Simulation summary

GGA-PBEsol run on (001)-oriented Cu1 Ni1 surface (C2/m, No. 12), t_film = 17.0 Å (remark: doubtful) finished: DOS within ~0.2 eV of E_F = 1.225 states/eV per atom, near-E_F spin polarization = -38.93 %
AM05 run on (11-20)-oriented LiNbO3-type LiReO3 surface, t_film = 10.1 Å finished: DOS within ~0.2 eV of E_F = 0.428 states/eV per atom